{"compound": "Ba2TlVO6", "space_group": "Fm-3m", "method": "SCAN+rVV10", "formation energy from the elements [eV atom⁻¹]": -2.52}
{"compound": "Mn2CoAl", "space_group": "F-43m", "system": "(110) plane strained biaxially by +1.5%", "method": "r2SCAN", "remark": "doubtful: the run may have ended in a false, metastable or unconverged electronic or spin state", "largest on-site spin moment [μB]": 3.677}